Computed values

SnGa₄Ba (space group P3m1) / PBEsol / formation energy per atom -0.32 eV per atom
PAsO4 (space group Pnma), sheet, 1 layer / optB88-vdW / E_vac − E_VBM 8.72 eV